Simulation summary

Task: estimate the r2SCAN+rVV10 result for the reaction Si-H + H2S → Si-SH + H2 of one molecule with one Si-H bond in hydrogenated amorphous silicon carbide (SiC:H) with 42% H (modelled as Si40C44H60) (at one 1.5 Å bond picked for a low transition state, with the attacked Si bonded to 1 H and 3 C, and the leaving H to 1 Si) (remark: this method missed its lab check on reaction energies; the glass is a bond-switching model).
Answer: ΔGr (byproduct removed to the gas phase, T = 25 °C, pi = 1 bar for every gas) -0.41 eV, ΔGr (byproduct removed to the gas phase, T = 400 °C, pi = 1 bar for every gas) -0.29 eV and ΔGr (byproduct removed to the gas phase, T = 900 °C, pi = 1 bar for every gas) -0.17 eV

Task: estimate the r²SCAN result for a Zn atom (neighbours O at 1.95, 1.98 and 2.02 Å; H at 1.62 Å; nearest metal Zn at 2.78 Å; 1.62 Å from the defect) at an O vacancy holding one H (charge -1; as H on metal; the missing O was bonded to 1 In and 2 Zn; nearest metals Zn at 1.7 Å, Zn at 1.9 Å, In at 2.1 Å, Zn at 3.3 Å and Zn at 3.5 Å) in non-crystalline In-Zn oxide of metal composition In:Zn = 1:1 (remark: not checked against measurements; a learned potential made the glass; it may ionize in a larger cell; metals trap two of the electrons, and in HSE06 such forms are almost never as stable as charge +1; without the cell's charged background, about 0.2 eV higher per unit of positive charge; with the core hole its sign may differ).
Answer: initial-state Zn 1s core-level binding energy shift relative to the Zn average in the defect-free film 0.77 eV and defect-induced initial-state shift in the Zn 1s binding energy of the same atom 0.83 eV

Q: What does r2SCAN+rVV10 give for vacancy-compensated Tm-doped ZrO2 (monoclinic, P21/c) with 6.25% Tm on cation sites and 1.56% vacancies on O sites (fully relaxed, single Zr30Tm2O63 SQS) (remark: not checked against measurements)?
A: The shortest cell edge in the pseudocubic setting is 5.147 Å, the intermediate pseudocubic lattice constant is 5.240 Å and the length of the longest pseudocubic cell edge is 5.305 Å.

Q: What does RPBE//rev-vdW-DF2 give for dissociation of adsorbed H2 into 2 adsorbed H on Ru(0001) precovered with 2.5 MeCp per nm² (slab area 1.59 × 10⁻¹⁴ cm² per cell) (remark: the clean surface's cell may differ in width)?
A: The transition-state destabilization relative to the clean surface, both energies referenced to the gas (positive = less stable) is 0.24 eV.

Q: What does transition-state theory with Eckart tunneling on r2SCAN-D4//ωB97X-D3(BJ) give for the gas-phase addition Mo((CH3)3CN)2(N(CH3)2)2 + HCl → Mo((CH3)3CNH)((CH3)3CN)(N(CH3)2)2Cl (remark: not checked against measurements; overstated, as the saddle lies below the reactants; may be far slower at low pressure)?
A: The log10 of the high-pressure-limit rate constant (cm³ molecule⁻¹ s⁻¹) at 100 °C is -9.4, the log10 of the high-pressure-limit rate constant (cm³ molecule⁻¹ s⁻¹) at 200 °C is -9.5, the log10 of the high-pressure-limit rate constant (cm³ molecule⁻¹ s⁻¹) at 300 °C is -10.0 and the log10 of the high-pressure-limit rate constant (cm³ molecule⁻¹ s⁻¹) at 400 °C is -10.4.

Task: estimate the r2SCAN with HSE06 band edges result for the Rh_Zr defect in ordered Hf0.5Zr0.5O2 in #65 (growth conditions chosen to minimise the dopant's formation energy, chemical potentials of -0.32 eV (Rh) and -8.68 eV (Zr) referenced to the elements) (remark: the host itself is unstable; the chemical potentials are unsure; not checked against measurements).
Answer: charge-state +2 formation energy (EF at the VB maximum) -0.89 eV, charge-state +1 formation energy (EF at the VB maximum) -0.22 eV, charge-state 0 formation energy (EF at the VB maximum) 1.02 eV, charge-state -1 formation energy (EF at the VB maximum) 2.92 eV, charge-state -2 formation energy (EF at the VB maximum) 6.89 eV and charge-state -3 formation energy (EF at the VB maximum) 11.21 eV

Q: What does optB88-vdW//rev-vdW-DF2 give for the reaction Co(iPr-dad)2* → Co(CH3CH(CH3)NCHCNCH(CH3)CH3)(iPr-dad)* + H* on Co/Si-terminated CoSi(100) precovered with 1.9 N(CH3)2 per nm² (1.56 nm² cell, iPr-dad: 1,4-diisopropyl-1,4-diazabutadiene) (remark: the same calculation in rev-vdW-DF2 missed its lab check on clean surfaces' barriers)?
A: The ETS − EIS, with the adsorbed reactant as initial state is 0.48 eV and the transition-state destabilization relative to the clean surface, both energies referenced to the gas (positive = less stable) is 0.33 eV.

Q: What does HSE06 ΔSCF on r2SCAN+rVV10 geometries give for a Ru atom (bonded to 10 C) of intact adsorbed Ru(EtCp)2 on F/a-HfO2 at 6.7 F atoms nm⁻² (θ = 0.84 nm⁻²) (remark: not checked against measurements; one small patch, and a learned potential made the glass; the surface is metastable, as it has a lower form; less sure for a transition metal in a compound)?
A: The core-level Ru 3d5/2 binding-energy shift (relative to Ru bonded to 10 C in gaseous Ru(EtCp)2) is 0.22 eV.

Task: estimate the PBEsol on HSE06 geometries result for a nearest-neighbor Ti_Si–Si_C pair in 4H-SiC in #186 (4H polytype, charge +1, spin 1/2, on the quasi-cubic site of C and the quasi-cubic site of Si, about C3v symmetry, nucleus: Si with 4 C at 1.89 to 1.90 Å, 3.36 Å from the atom with the most spin).
Answer: Voronoi spin population of the atom 0.002 electrons

Task: estimate the rev-vdW-DF2 result for the band of the symmetric Si-C stretch of CH3 bonded to Si (mixed with the symmetric Si-O stretch of O bonded to two Si; one mode per cell) at the reacting site after the step O-H* + SiMe3(NMe2) → O-SiMe3* + HNMe2 on α-quartz SiO2(10-10) with 7.6 vicinal silanols per nm² (1.3 nm² cell) (remark: the product may have lower forms).
Answer: ⟨d⟩ of the stretching bonds 1.867 Å

Task: estimate the r2SCAN+rVV10 result for the reaction GeH3SiH3(g) → GeH2SiH3* + H* (dissociative adsorption) at the two atoms of one dimer (bare Si and bare Si) on otherwise Cl-passivated Si(001)-(2 × 1) surface (simulation box cross-sectional area: 2.36 nm2) (remark: its k-points omit Γ, so the gap may be too wide).
Answer: top of the slab's occupied states referenced to vacuum before the step -6.07 eV and position of the initial slab's lowest empty electronic state relative to E_vac -4.90 eV

Q: What does r2SCAN on HSE06 geometries give for a nearest-neighbor V_Ge–Sb_Ge pair in rutile GeO2 (defect charge -2, electron spin 1/2, point symmetry ~C1)?
A: The spin population summed over all Ge atoms is -0.02 electrons, the spin population summed over all O atoms is 1.02 electrons and the spin population summed over all Sb atoms is 0.00 electrons.

Task: estimate the r2SCAN+rVV10 result for the reaction Mg-O + HF → Mg-F + H-O of one molecule with one Mg-O bond in MgAl2O4 (amorphous) (for one 2.01 Å bond chosen for a low-energy transition state, attacked Mg bonded to 5 O, leaving O bonded to 2 Al and 1 Mg at 98° and 151° to that bond) (remark: this method missed its lab check on reaction energies; a learned potential made the glass; other bonds change too; the search is unsure in glasses with a metal; the attacked bond doesn't fully break).
Answer: net reaction energy E_rxn (reference: molecule in vacuum and empty glass matrix, negative values favorable) -1.07 eV

Q: What does RPBE-D3//r2SCAN+rVV10 give for clean alpha-phase Al2O3(1-102) substrate after O3 adsorption (adsorbed as the whole molecule, 0.82 per square nanometre) (remark: the gap nearly closes, so it's sensitive to the cell and method)?
A: The adsorption energy, negative when adsorption is favourable is -1.00 eV.

Task: estimate the ωB97M-V without VV10//ωB97X-D3(BJ) result for gaseous Mg(EtCp)(NH2) (name: amido(ethylcyclopentadienyl)magnesium) (remark: not checked against measurements).
Answer: isotropic static electronic polarizability 16.2 Å³

Q: What does rev-vdW-DF2 give for an adlayer of vtms on Al/Cu-terminated η2-CuAl(001) (axes b < c < a) (1.48 nm² cell, vtms: vinyltrimethylsilane, SiC5H12) (remark: not checked against measurements)?
A: The average E_ads at 0.7 adsorbates/nm², negative for exothermic adsorption is -1.63 eV, the average E_ads at 1.4 adsorbates/nm², negative for exothermic adsorption is -1.63 eV, the average E_ads at 2.0 adsorbates/nm², negative for exothermic adsorption is -1.56 eV and the average E_ads at 2.7 adsorbates/nm², negative for exothermic adsorption is -1.40 eV.